Calculated properties

When Ag(111) with adsorbed HfCl4 and no other surface species or termination layer (coverage 0.87 per nm², intact) is calculated with r²SCAN+rVV10, the shortest bond from adsorbate Hf to surface Ag is 2.76 Å, the shortest bond from adsorbate Cl to surface Ag is 2.74 Å and the largest change in Hf-Cl bond length on adsorption is 0.158 Å.